r²SCAN gives Y3Co (Pnma) a 4d-projected electron count per Y site in the occupied bands of 2.1, an EF-referenced center of mass of the occupied Y 4d partial DOS of -1.31 eV, a 3d-projected electron count per Co site in the occupied bands of 7.9 and an EF-referenced center of mass of the occupied Co 3d partial DOS of -1.68 eV.

r2SCAN+U+rVV10 predicts that Co(H2SeO3)2Cl2·2H2O (P21/c) has a 3p-projected electron count per Cl site in the occupied bands of 5.6, an occupied Cl 3p band center relative to the valence band maximum of -1.38 eV, a 2p-projected electron count per O site in the occupied bands of 4.8 and an occupied O 2p band center relative to the valence band maximum of -4.03 eV.

r2SCAN+U gives UHg2TlF6 (Fm-3m) a 6d-projected electron count per U site in the occupied bands of 1.4, an occupied U 6d band center relative to the valence band maximum of -5.04 eV, a 5f-projected electron count per U site in the occupied bands of 2.4, an occupied U 5f band center relative to the valence band maximum of -2.72 eV, a 2p-projected electron count per F site in the occupied bands of 5.4 and an occupied F 2p band center relative to the valence band maximum of -4.23 eV.

r²SCAN gives Ca2Se3O8 (P-1) a 4p-projected electron count per Se site in the occupied bands of 2.1, an occupied Se 4p band center relative to the valence band maximum of -4.70 eV, a 2p-projected electron count per O site in the occupied bands of 5.0 and an occupied O 2p band center relative to the valence band maximum of -2.53 eV.

r²SCAN gives Pt9Ca3B2As (P-3m1) a 5d-projected electron count per Pt site in the occupied bands of 9.1, an EF-referenced center of mass of the occupied Pt 5d partial DOS of -3.40 eV, a 2p-projected electron count per B site in the occupied bands of 2.7, an EF-referenced center of mass of the occupied B 2p partial DOS of -5.28 eV, a 4s-projected electron count per As site in the occupied bands of 1.6 and an EF-referenced center of mass of the occupied As 4s partial DOS of -12.72 eV.

r²SCAN predicts that ZnGa6Sn2 (C2/m) has a 3d-projected electron count per Zn site in the occupied bands of 9.9, an EF-referenced center of mass of the occupied Zn 3d partial DOS of -8.02 eV, a 4s-projected electron count per Ga site in the occupied bands of 1.3, an EF-referenced center of mass of the occupied Ga 4s partial DOS of -5.72 eV, a 4p-projected electron count per Ga site in the occupied bands of 1.9 and an EF-referenced center of mass of the occupied Ga 4p partial DOS of -3.88 eV.

r²SCAN predicts that In2Fe3La5 (I213) has a 5s-projected electron count per In site in the occupied bands of 1.2, an EF-referenced center of mass of the occupied In 5s partial DOS of -5.71 eV, a 5p-projected electron count per In site in the occupied bands of 2.3 and an EF-referenced center of mass of the occupied In 5p partial DOS of -1.80 eV.

r²SCAN predicts that RuCo2Y2 (C2/c) has a 4d-projected electron count per Y site in the occupied bands of 2.1, an EF-referenced center of mass of the occupied Y 4d partial DOS of -2.18 eV, a 3d-projected electron count per Co site in the occupied bands of 7.8, an EF-referenced center of mass of the occupied Co 3d partial DOS of -2.28 eV, a 4d-projected electron count per Ru site in the occupied bands of 7.5 and an EF-referenced center of mass of the occupied Ru 4d partial DOS of -2.33 eV.

r²SCAN gives Pt12Co6Fe (R-3) a 3d-projected electron count per Fe site in the occupied bands of 6.4, an EF-referenced center of mass of the occupied Fe 3d partial DOS of -3.78 eV, a 3d-projected electron count per Co site in the occupied bands of 7.6, an EF-referenced center of mass of the occupied Co 3d partial DOS of -2.77 eV, a 5d-projected electron count per Pt site in the occupied bands of 9.0 and an EF-referenced center of mass of the occupied Pt 5d partial DOS of -3.64 eV.

r²SCAN predicts that Nb2Co3Ru3 (Pmmm) has a 4d-projected electron count per Nb site in the occupied bands of 4.2, an EF-referenced center of mass of the occupied Nb 4d partial DOS of -3.02 eV, a 3d-projected electron count per Co site in the occupied bands of 7.7, an EF-referenced center of mass of the occupied Co 3d partial DOS of -2.38 eV, a 4d-projected electron count per Ru site in the occupied bands of 7.3 and an EF-referenced center of mass of the occupied Ru 4d partial DOS of -2.84 eV.

r²SCAN predicts that Am4FeOS6 (P63mc) has a 2p-projected electron count per O site in the occupied bands of 4.6, an EF-referenced center of mass of the occupied O 2p partial DOS of -4.50 eV, a 3p-projected electron count per S site in the occupied bands of 4.5 and an EF-referenced center of mass of the occupied S 3p partial DOS of -2.93 eV.

r²SCAN predicts that Mg2CaBaSi2 (P-3m1) has a 5p-projected electron count per Ba site in the occupied bands of 6.0, an EF-referenced center of mass of the occupied Ba 5p partial DOS of -13.89 eV, a 3p-projected electron count per Si site in the occupied bands of 4.4 and an EF-referenced center of mass of the occupied Si 3p partial DOS of -1.87 eV.

r²SCAN gives Pb2Pa2O7 (Cmmm) a 5f-projected electron count per Pa site in the occupied bands of 1.4, an occupied Pa 5f band center relative to the valence band maximum of -2.18 eV, a 2p-projected electron count per O site in the occupied bands of 4.7 and an occupied O 2p band center relative to the valence band maximum of -2.56 eV.

r²SCAN predicts that Ga2ZnCu4Mg (P4/mmm) has a 4p-projected electron count per Ga site in the occupied bands of 3.3 and an EF-referenced center of mass of the occupied Ga 4p partial DOS of -3.79 eV.

r²SCAN gives Zr5AuSb3 (P63/mcm) a 4d-projected electron count per Zr site in the occupied bands of 3.3, an EF-referenced center of mass of the occupied Zr 4d partial DOS of -2.11 eV, a 5d-projected electron count per Au site in the occupied bands of 9.5, an EF-referenced center of mass of the occupied Au 5d partial DOS of -5.40 eV, a 5s-projected electron count per Sb site in the occupied bands of 1.5 and an EF-referenced center of mass of the occupied Sb 5s partial DOS of -10.33 eV.

r²SCAN gives RhSc3O (I4/mcm) a 3d-projected electron count per Sc site in the occupied bands of 1.8, an EF-referenced center of mass of the occupied Sc 3d partial DOS of -2.05 eV, a 4d-projected electron count per Rh site in the occupied bands of 8.4, an EF-referenced center of mass of the occupied Rh 4d partial DOS of -2.44 eV, a 2p-projected electron count per O site in the occupied bands of 5.0 and an EF-referenced center of mass of the occupied O 2p partial DOS of -6.81 eV.

r²SCAN gives Ga2BaH2 (P-3m1) a 5p-projected electron count per Ba site in the occupied bands of 6.0, an EF-referenced center of mass of the occupied Ba 5p partial DOS of -13.92 eV, a 4s-projected electron count per Ga site in the occupied bands of 1.1, an EF-referenced center of mass of the occupied Ga 4s partial DOS of -6.87 eV, a 4p-projected electron count per Ga site in the occupied bands of 2.4 and an EF-referenced center of mass of the occupied Ga 4p partial DOS of -3.10 eV.

r²SCAN predicts that CaNa4Si2Se6 (C2) has a 3p-projected electron count per Si site in the occupied bands of 2.4, a 4p-projected electron count per Se site in the occupied bands of 5.0 and an occupied Se 4p band center relative to the valence band maximum of -1.58 eV.

r2SCAN+rVV10 gives InSiTe3 (C2/m) a 5s-projected electron count per In site in the occupied bands of 1.1, an occupied In 5s band center relative to the valence band maximum of -5.54 eV, a 5p-projected electron count per In site in the occupied bands of 1.8, a 3p-projected electron count per Si site in the occupied bands of 2.6, a 5s-projected electron count per Te site in the occupied bands of 1.8 and an occupied Te 5s band center relative to the valence band maximum of -10.63 eV.

r²SCAN gives Ga12Pd6Ba (R-3m) a 5p-projected electron count per Ba site in the occupied bands of 5.9, an EF-referenced center of mass of the occupied Ba 5p partial DOS of -13.91 eV, a 4d-projected electron count per Pd site in the occupied bands of 9.2, an EF-referenced center of mass of the occupied Pd 4d partial DOS of -3.90 eV, a 4s-projected electron count per Ga site in the occupied bands of 1.1 and an EF-referenced center of mass of the occupied Ga 4s partial DOS of -6.58 eV.

r2SCAN+rVV10 gives CuAgCs2Br4 (Fddd) a 5p-projected electron count per Cs site in the occupied bands of 6.0, an occupied Cs 5p band center relative to the valence band maximum of -8.44 eV, a 4d-projected electron count per Ag site in the occupied bands of 9.9, an occupied Ag 4d band center relative to the valence band maximum of -3.21 eV, a 3d-projected electron count per Cu site in the occupied bands of 9.9 and an occupied Cu 3d band center relative to the valence band maximum of -0.54 eV.

r²SCAN gives BaGaGe (P63/mmc) a 5p-projected electron count per Ba site in the occupied bands of 6.0, an EF-referenced center of mass of the occupied Ba 5p partial DOS of -13.83 eV, a 4s-projected electron count per Ga site in the occupied bands of 1.2, an EF-referenced center of mass of the occupied Ga 4s partial DOS of -6.80 eV, a 4p-projected electron count per Ga site in the occupied bands of 2.5 and an EF-referenced center of mass of the occupied Ga 4p partial DOS of -3.04 eV.

r²SCAN gives Pt3NiCa2As4 (P-4m2) a 4p-projected electron count per As site in the occupied bands of 3.8 and an EF-referenced center of mass of the occupied As 4p partial DOS of -4.34 eV.

r²SCAN predicts that Mg2NaKSi4O10F2 (C2/m) has a 3p-projected electron count per K site in the occupied bands of 6.0, an occupied K 3p band center relative to the valence band maximum of -11.19 eV, a 3p-projected electron count per Si site in the occupied bands of 0.9, an occupied Si 3p band center relative to the valence band maximum of -4.28 eV, a 2p-projected electron count per O site in the occupied bands of 5.2 and an occupied O 2p band center relative to the valence band maximum of -2.37 eV.